{"formula": "Sr2HfTiO6", "sg": "Pmm2", "xc": "DFT (PBEsol)", "longest distance from Sr to its first shell of neighbours [Å]": 3.065}
{"formula": "PSe3Sr", "sg": "P21/c", "case": "+0.75% biaxial strain in the (001) plane", "xc": "DFT (PBE)", "longest distance from Sr to its first shell of neighbours [Å]": 3.375, "strain normal to the (001) plane [%]": -0.707}
{"formula": "Ag2HgSr", "sg": "Cmcm", "case": "+1.2% uniaxial strain along [001]", "xc": "DFT (PBE)", "longest distance from Sr to its first shell of neighbours [Å]": 4.198, "mean transverse strain [%]": -0.454}
{"formula": "InPd2Sr2", "sg": "C2/c", "case": "+0.8% uniaxial strain along [001]", "xc": "DFT (r2SCAN)", "longest distance from Sr to its first shell of neighbours [Å]": 3.888}